Calculated properties

Compound, Symmetry, Case, Method, Result
AlB4N5, "I-4m2, no. 119", at 5 GPa, r2SCAN meta-GGA, cell volume per atom 6.6 Å³/atom
Pb2Hg2SeTe3, "R-3m, no. 166", on the lattice of Pb2Sn2SeTe3, HSE06 hybrid DFT, calculated E_gap 0.00 eV
Cd2Si2PSbAs2, "C2, no. 5", "+2% uniaxial strain along [010], other dimensions held", DFT-LDA, calculated lowest direct bandgap 0.456 eV
Y5B, "R-3m, no. 166", -, DFT (PBEsol), formation enthalpy 0.05 eV atom⁻¹